Q: What does r²SCAN give for the recoil ejection of H from the surface of α-cristobalite SiO2(101) with 4.9 single silanols per nm² (kick along the outward normal to the H atom, which has 1 H-O bond to the surface and is outermost, 1.63 nm² cell at 0 K)?
A: The H–O internuclear separation for the bond holding it to the surface before the recoil is applied is 0.97 Å, the net atomic charge from Bader analysis of the H atom about to be kicked is 0.68 e and the mean Bader charge ⟨q_O⟩ of its bonding partners before the recoil is -1.47 e.